{"formula": "Zr3TaAl2C2", "sg": "P-3m1", "xc": "GGA-PBEsol", "density of states within about 0.4 eV of the Fermi energy [states/eV per atom]": 0.412}
{"formula": "RbKCo4Te4", "sg": "C2/m", "case": "without spin polarization", "xc": "LDA", "remark": "doubtful: it includes the strain energy of another functional's geometry", "total energy with respect to the ferromagnetically initialised solution [meV per Co atom]": -13.14}
{"formula": "CaY2ZrO6", "sg": "R3", "case": "strained +2.25% in shear between [0001] and [11-20]", "xc": "HSE06+BSE", "binding energy of the lowest zero-momentum exciton [eV]": 1.069, "EX (lowest bright state) [eV]": 5.473, "RI at 589 nm (incl. excitons)": 2.060}
{"formula": "CsGeBiI6", "sg": "P312", "xc": "PET-OMat-S+D3(BJ) (machine-learned potential)", "remark": "doubtful: it relaxed to a cell whose proportions differ from the given one's by over 8%", "atomic volume [A^3/atom]": 48}
{"formula": "Sc4AlSiNO8", "sg": "P21/c", "xc": "LDA", "remark": "doubtful: it includes the strain energy of another functional's geometry", "formation energy [eV/atom]": -3.5}
{"formula": "AgAl4", "sg": "R-3m", "xc": "r2SCAN+D3(BJ)", "density of states within about 0.2 eV of the Fermi energy [states/eV per atom]": 0.292}
{"formula": "InGa2P2Sb", "sg": "Imm2", "case": "+1% biaxial strain parallel to (010)", "xc": "GGA-PBEsol", "atomic volume [A^3/atom]": 25}
{"formula": "CoIn2", "sg": "Fddd", "case": "-0.75% uniaxial deformation along [001]", "xc": "MACE-MPA-0 (machine-learned potential)", "energy difference ΔE with respect to the unstrained lattice [meV atom⁻¹]": 0.456, "longitudinal stress in uniaxial tension (+) or compression (−) [GPa]": -1.061}
{"formula": "Hf3GeO", "sg": "Cmcm", "case": "-1.2% uniaxial deformation along [100]", "xc": "r²SCAN", "energy difference ΔE with respect to the unstrained lattice [meV atom⁻¹]": 1.292, "longitudinal stress in uniaxial tension (+) or compression (−) [GPa]": -2.177}
{"formula": "In4GaSb5", "sg": "R-3m", "case": "at 3 GPa", "xc": "r²SCAN", "lattice constant a [Å]": 4.202, "c [Å]": 51.06, "density [g/cm^3]": 7.258, "mean NN distance [Å]": 2.942, "shortest Sb–neighbor distance in the first coordination shell [Å]": 2.852, "longest center-to-vertex distance in the Sb coordination polyhedron [Å]": 3.015}
{"formula": "SrAuSn3", "sg": "I4mm", "xc": "r²SCAN", "density [g/cm^3]": 7.643, "mean NN distance [Å]": 2.926, "lattice constant a [Å]": 4.987, "c [Å]": 11.19, "average distance from the Au site to its 5 nearest neighbors [Å]": 2.765}
{"formula": "AuInGeSe2S2", "sg": "C2", "case": "+0.8% uniaxial deformation along [100]", "xc": "GGA-PBEsol", "energy difference ΔE with respect to the unstrained lattice [meV atom⁻¹]": 0.369, "longitudinal stress in uniaxial tension (+) or compression (−) [GPa]": 0.676}